Q: What does GGA-PBEsol give for Sr2TeSeV4O16 (C2/m, #12)?
A: The average electron effective mass is 1.15 m₀.

Q: What does HSEsol give for Mg3Cd2ZnSe6 (P-4m2)?
A: The average electron effective mass is 0.16 m₀.

Q: What does SCAN+rVV10 give for Pb4SnSeTe4 (I4/mmm, #139)?
A: The average electron effective mass is 0.20 m₀.

Q: What does HSE06+D3 give for zirconium disulphide (P63mc, #186) (+0.5% biaxial strain in the (0001) plane) (remark: doubtful: differences from other cells or methods may come from unequal k-meshes, smearings or other settings)?
A: The average electron effective mass is 0.74 m₀.

Q: What does optB88-vdW give for C6H8N2O2 (P21/c, #14) (+1.2% biaxial strain in the (001) plane) (remark: doubtful: the cell may not be fully relaxed)?
A: The average electron effective mass is 2.75 m₀.

Task: estimate the r²SCAN result for CuPt-ordered GaP0.5As0.5 (R3m, #160) (at 0.5 GPa).
Answer: average electron effective mass 0.14 m₀

Task: estimate the HSE result for Bi2CN2O2 (P-3m1) (remark: doubtful).
Answer: average electron effective mass 0.65 m₀

Q: What does r²SCAN give for monoclinic Ga2S3 (Cc) (+2.4% biaxial strain in the (001) plane)?
A: The average electron effective mass is 0.30 m₀.

Task: estimate the HISS result for ordered Mg0.5Cd0.5Cl (C2/m, #12) (remark: doubtful).
Answer: average electron effective mass 0.15 m₀

Q: What does HSEsol give for lithium zirconium rhodium silicide (LiZrRhSi) (F-43m, #216) (remark: doubtful)?
A: The average electron effective mass is 0.81 m₀.

Q: What does r2SCAN+D3(BJ) give for tetragonal CHN?
A: The average electron effective mass is 1.03 m₀.

Q: What does LAK give for sodium magnesium antimonide (NaMgSb) (P4/nmm, #129) (+2% uniaxial strain along [110], other dimensions held)?
A: The average electron effective mass is 0.40 m₀.

Q: What does SCAN give for RbPbBr3 (Pnma)?
A: The average electron effective mass is 0.62 m₀.

Q: What does r2SCAN+rVV10 give for Ce2HfO6 (P-3m1) (remark: doubtful)?
A: The average electron effective mass is 4.34 m₀.

Task: estimate the r²SCAN result for CaSbAsO6 (P-31m, #162).
Answer: average electron effective mass 0.51 m₀

Q: What does r²SCAN give for YbH4As2 (I41/amd, #141)?
A: The average electron effective mass is 0.46 m₀.

Task: estimate the r2SCAN+SOC result for HgMg2SeTe2 (C222, #21).
Answer: average electron effective mass 0.10 m₀

Q: What does HISS give for C4H10Cl2N10Zn (C2/c, #15) (remark: doubtful)?
A: The average electron effective mass is 8.20 m₀.

Q: What does mBEEF give for PbAg2C2O6 (P-3, #147)?
A: The average electron effective mass is 1.23 m₀.

Q: What does r²SCAN give for rubidium iridium sulfide (RbIrS2) (P-3m1, #164)?
A: The average electron effective mass is 0.45 m₀.

Task: estimate the r²SCAN result for Rb2K2CdBi2 intermetallic (R-3m, #166) (+1% biaxial strain in the (10-10) plane).
Answer: average electron effective mass 0.20 m₀

Task: estimate the rVV10 result for C10H4O2Se4 (P-1) (remark: doubtful: the cell isn't fully relaxed).
Answer: average electron effective mass 2.35 m₀

Q: What does WC give for alpha-tungstia (P4/ncc, #130) (remark: doubtful: the cell's symmetry or starting geometry may have kept it from a lower structure)?
A: The average electron effective mass is 0.22 m₀.
In the lab, WO3 (P21/c) shows an electron mass of 0.9 m_e (298 K, approximate value).

Task: estimate the BEEF-vdW result for calcium tin telluride (CaSn2Te3) (P-3m1, #164) (+2% biaxial strain in the (0001) plane).
Answer: average electron effective mass 0.18 m₀